Calculated properties

Task: estimate the DFT-HSE06 result for Sr2LuBiO6 [C2/m] (+0.8% biaxial strain in the (010) plane).
Answer: maximum first-shell bond length around lutetium 2.232 angstrom and strain perpendicular to the (010) plane -0.539 %

Task: estimate the DFT-r2SCAN result for Lu2OS2 [P21/c, no. 14] (at 2.5 gigapascals).
Answer: maximum first-shell bond length around lutetium 2.232 angstrom and volume change -2.356 %

Task: estimate the DFT-r2SCAN result for Lu2O3 [Cmcm].
Answer: maximum first-shell bond length around lutetium 2.674 angstrom

Q: What does DFT-r2SCAN give for Lu2Mo2C3 [C2/m, no. 12] (under biaxial strain of +1.5% in the (001) plane)?
A: The maximum first-shell bond length around lutetium is 2.565 angstrom and the strain perpendicular to the (001) plane is -0.980 %.

Q: What does DFT-HSE06 give for Lu2Si2O7 [C2/m] (at 3 GPa)?
A: The maximum first-shell bond length around lutetium is 2.261 angstrom and the volume change is -1.864 %.

Task: estimate the DFT-PBEsol result for fergusonite LuNbO4 (under biaxial strain of +4.5% in the (001) plane).
Answer: maximum first-shell bond length around lutetium 2.415 angstrom and strain perpendicular to the (001) plane -6.436 %

Q: What does DFT-r2SCAN give for Lu2ScAlO6 [C2/m, no. 12] (ε_[010] = +1.5%, uniaxial)?
A: The maximum first-shell bond length around lutetium is 2.262 angstrom and the ⟨ε⊥⟩ is -0.342 %.